VNi4Al3 (P4/mmm, tetragonal) was studied in r²SCAN, where its compression modulus equals 181 GPa.

Within r²SCAN, Sr2Ge3O8 (P21/c, monoclinic) is found to have a compression modulus of 56 GPa.